Calculated properties

Compound; Space group; Method; Conduction-band effective mass [m0]
magnesium beryllium selenide MgBe2Se3; Cmc21; r²SCAN; 0.50